| Compound | Case | Method | Remark | Result |
|---|---|---|---|---|
| gas-phase ligand exchange between IrF<sub>6</sub> and Al(CH<sub>3</sub>)<sub>3</sub> to form Ir(CH<sub>3</sub>)F<sub>5</sub> and Al(CH<sub>3</sub>)<sub>2</sub>F | - | ωB97X-D3(BJ) | - | ΔS<sub>rxn</sub> at 298 K and 1 bar 36.6 J/(mol K) |
| Si<sub>0.5</sub>Ge<sub>0.5</sub>(100)-(2×1):Cl with one Cl per dimer atom | Xe atom (no bond to the surface) of reacted XeF2 (split into Xe (with no bond to the surface), F (on Ge and Si) and F (on Si)), coverage 0.82 per nm² | r²SCAN+rVV10 | one random arrangement of the alloy; other products may be lower | height above the topmost non-hydrogen atom of the adsorbate-free surface 2.7 Å |